Simulation summary

We ran r2SCAN+rVV10 on C24H40O2 (space group P-1) and found that its electrons per atom (filled shells, C 2p) is 2.9, its band centre from the valence band top (filled shells, C 2p) is -4.81 eV, its electrons per atom (filled shells, H 1s) is 0.7, its band centre from the valence band top (filled shells, H 1s) is -4.93 eV, its electrons per atom (filled shells, O 2p) is 4.4 and its band centre from the valence band top (filled shells, O 2p) is -4.83 eV. We ran DFT (r2SCAN) on La2Os2Ge2C (space group C2/m) and found that its electrons per atom (filled shells, La 5d) is 2.1, its band centre from the Fermi level (filled shells, La 5d) is -2.68 eV, its electrons per atom (filled shells, La 4f) is 0.2, its band centre from the Fermi level (filled shells, La 4f) is -2.07 eV, its electrons per atom (filled shells, Os 5d) is 6.9 and its band centre from the Fermi level (filled shells, Os 5d) is -3.07 eV. When C16H10O2S (space group P-1) is calculated with r2SCAN+rVV10, the electrons per atom (filled shells, C 2p) is 2.8, the band centre from the valence band top (filled shells, C 2p) is -4.79 eV, the electrons per atom (filled shells, H 1s) is 0.7, the band centre from the valence band top (filled shells, H 1s) is -5.64 eV, the electrons per atom (filled shells, O 2p) is 4.6 and the band centre from the valence band top (filled shells, O 2p) is -3.39 eV. We ran DFT (r2SCAN) on CaPd<sub>4</sub>CuSn<sub>2</sub> (space group R-3m) and found that its electrons per atom (filled shells, Sn 5p) is 2.9 and its band centre from the Fermi level (filled shells, Sn 5p) is -3.45 eV. When Ce3Ag4Ge4 (space group Immm) is calculated with DFT (r2SCAN), the electrons per atom (filled shells, Ge 4s) is 1.4, the band centre from the Fermi level (filled shells, Ge 4s) is -8.49 eV, the electrons per atom (filled shells, Ge 4p) is 3.1 and the band centre from the Fermi level (filled shells, Ge 4p) is -2.36 eV. When Cs3NaRe6(CN)6S8 (space group Pmna) is calculated with DFT (r2SCAN), the electrons per atom (filled shells, N 2p) is 3.6, the band centre from the valence band top (filled shells, N 2p) is -3.50 eV, the electrons per atom (filled shells, S 3p) is 4.4 and the band centre from the valence band top (filled shells, S 3p) is -2.88 eV. We ran r2SCAN+rVV10 on C<sub>7</sub>H<sub>13</sub>CoN<sub>6</sub> (space group P2<sub>1</sub>/m) and found that its electrons per atom (filled shells, H 1s) is 0.6 and its band centre from the valence band top (filled shells, H 1s) is -5.24 eV. When Ba<sub>2</sub>ZnBiSb (space group Cmc2<sub>1</sub>) is calculated with r2SCAN+rVV10, the electrons per atom (filled shells, Bi 6p) is 4.8, the band centre from the valence band top (filled shells, Bi 6p) is -1.54 eV, the electrons per atom (filled shells, Sb 5s) is 1.8, the band centre from the valence band top (filled shells, Sb 5s) is -8.57 eV, the electrons per atom (filled shells, Sb 5p) is 4.8 and the band centre from the valence band top (filled shells, Sb 5p) is -1.57 eV. We ran r2SCAN+rVV10 on K<sub>2</sub>SiSe<sub>3</sub> (space group C2/m) and found that its electrons per atom (filled shells, K 3p) is 6.0, its band centre from the valence band top (filled shells, K 3p) is -13.21 eV, its electrons per atom (filled shells, Si 3p) is 2.3, its electrons per atom (filled shells, Se 4p) is 4.8 and its band centre from the valence band top (filled shells, Se 4p) is -1.68 eV. We ran DFT (r2SCAN) on LaPdAu<sub>2</sub>Zn<sub>2</sub> (space group Cmmm) and found that its electrons per atom (filled shells, La 5d) is 2.3, its band centre from the Fermi level (filled shells, La 5d) is -2.79 eV, its electrons per atom (filled shells, La 4f) is 0.2, its band centre from the Fermi level (filled shells, La 4f) is -2.50 eV, its electrons per atom (filled shells, Pd 4d) is 9.5 and its band centre from the Fermi level (filled shells, Pd 4d) is -2.82 eV. We ran r2SCAN+rVV10 on C16H39NaO6Si3 (space group R3) and found that its electrons per atom (filled shells, O 2p) is 4.5 and its band centre from the valence band top (filled shells, O 2p) is -4.77 eV. When AcBiSnO6 (space group P-31c) is calculated with DFT (r2SCAN), the electrons per atom (filled shells, O 2p) is 5.0 and the band centre from the valence band top (filled shells, O 2p) is -1.57 eV. We ran r2SCAN+rVV10 on K<sub>2</sub>CeYSe<sub>4</sub> (space group P2/m) and found that its electrons per atom (filled shells, K 3p) is 6.0, its band centre from the valence band top (filled shells, K 3p) is -14.47 eV, its electrons per atom (filled shells, Ce 5d) is 1.7, its electrons per atom (filled shells, Ce 4f) is 1.2, its band centre from the valence band top (filled shells, Ce 4f) is -0.27 eV and its electrons per atom (filled shells, Y 4d) is 1.7. When La<sub>2</sub>Pd<sub>2</sub>GeP (space group P-6m2) is calculated with DFT (r2SCAN), the electrons per atom (filled shells, Ge 4s) is 1.4, the band centre from the Fermi level (filled shells, Ge 4s) is -8.37 eV, the electrons per atom (filled shells, Ge 4p) is 3.1, the band centre from the Fermi level (filled shells, Ge 4p) is -2.00 eV, the electrons per atom (filled shells, P 3p) is 3.8 and the band centre from the Fermi level (filled shells, P 3p) is -2.95 eV. When Ag<sub>2</sub>Au<sub>3</sub>Zn<sub>7</sub> (space group P2/m) is calculated with DFT (r2SCAN), the electrons per atom (filled shells, Ag 4d) is 9.9, the band centre from the Fermi level (filled shells, Ag 4d) is -5.11 eV, the electrons per atom (filled shells, Au 5d) is 9.8, the band centre from the Fermi level (filled shells, Au 5d) is -5.08 eV, the electrons per atom (filled shells, Zn 3d) is 10 and the band centre from the Fermi level (filled shells, Zn 3d) is -7.78 eV. When ZnScInSe<sub>3</sub> (space group P2<sub>1</sub>/m) is calculated with r2SCAN+rVV10, the electrons per atom (filled shells, Zn 3d) is 10, the band centre from the valence band top (filled shells, Zn 3d) is -7.37 eV, the electrons per atom (filled shells, Sc 3d) is 1.6, the electrons per atom (filled shells, In 5s) is 1.9, the band centre from the valence band top (filled shells, In 5s) is -3.25 eV and the electrons per atom (filled shells, In 5p) is 1.0. When Mg<sub>4</sub>Ag<sub>5</sub>In (space group P4/mmm) is calculated with DFT (r2SCAN), the electrons per atom (filled shells, Ag 4d) is 9.9, the band centre from the Fermi level (filled shells, Ag 4d) is -5.41 eV, the electrons per atom (filled shells, In 5s) is 1.4, the band centre from the Fermi level (filled shells, In 5s) is -5.65 eV, the electrons per atom (filled shells, In 5p) is 2.6 and the band centre from the Fermi level (filled shells, In 5p) is -3.43 eV. We ran DFT (r2SCAN) on LaAu<sub>2</sub>Si (space group Cmcm) and found that its electrons per atom (filled shells, Si 3p) is 3.1 and its band centre from the Fermi level (filled shells, Si 3p) is -3.32 eV. We ran DFT (r2SCAN) on BaCo<sub>2</sub>Al<sub>9</sub> (space group P6/mmm) and found that its electrons per atom (filled shells, Ba 5p) is 5.9, its band centre from the Fermi level (filled shells, Ba 5p) is -13.87 eV, its electrons per atom (filled shells, Co 3d) is 8.1, its band centre from the Fermi level (filled shells, Co 3d) is -2.09 eV, its electrons per atom (filled shells, Al 3p) is 2.3 and its band centre from the Fermi level (filled shells, Al 3p) is -3.55 eV. We ran DFT (r2SCAN) on Ta<sub>6</sub>WRh (space group I4/mmm) and found that its electrons per atom (filled shells, Ta 5d) is 4.0, its band centre from the Fermi level (filled shells, Ta 5d) is -2.16 eV, its electrons per atom (filled shells, W 5d) is 5.1, its band centre from the Fermi level (filled shells, W 5d) is -2.13 eV, its electrons per atom (filled shells, Rh 4d) is 8.1 and its band centre from the Fermi level (filled shells, Rh 4d) is -3.52 eV. We ran r2SCAN+rVV10 on C<sub>6</sub>H<sub>6</sub>N<sub>4</sub>S<sub>4</sub> (space group C2/c) and found that its electrons per atom (filled shells, C 2p) is 2.6, its band centre from the valence band top (filled shells, C 2p) is -4.59 eV, its electrons per atom (filled shells, H 1s) is 0.6, its band centre from the valence band top (filled shells, H 1s) is -4.36 eV, its electrons per atom (filled shells, N 2p) is 3.3 and its band centre from the valence band top (filled shells, N 2p) is -3.41 eV. When C<sub>16</sub>H<sub>15</sub>F<sub>3</sub>N<sub>2</sub>S (space group P-1) is calculated with r2SCAN+rVV10, the electrons per atom (filled shells, S 3p) is 4.4, the band centre from the valence band top (filled shells, S 3p) is -1.12 eV, the electrons per atom (filled shells, F 2p) is 5.1 and the band centre from the valence band top (filled shells, F 2p) is -6.20 eV. When Rh<sub>6</sub>Ga<sub>2</sub>B (space group Fm-3m) is calculated with DFT (r2SCAN), the electrons per atom (filled shells, Rh 4d) is 8.2, the band centre from the Fermi level (filled shells, Rh 4d) is -2.69 eV, the electrons per atom (filled shells, Ga 4s) is 1.1, the band centre from the Fermi level (filled shells, Ga 4s) is -7.03 eV, the electrons per atom (filled shells, Ga 4p) is 2.0 and the band centre from the Fermi level (filled shells, Ga 4p) is -3.73 eV. When NaCoZr<sub>2</sub>F<sub>11</sub> (space group C2/m) is calculated with r2SCAN+U, the electrons per atom (filled shells, Co 3d) is 7.1, the band centre from the valence band top (filled shells, Co 3d) is -1.97 eV, the electrons per atom (filled shells, Zr 4d) is 1.5, the band centre from the valence band top (filled shells, Zr 4d) is -4.94 eV, the electrons per atom (filled shells, F 2p) is 5.6 and the band centre from the valence band top (filled shells, F 2p) is -3.79 eV.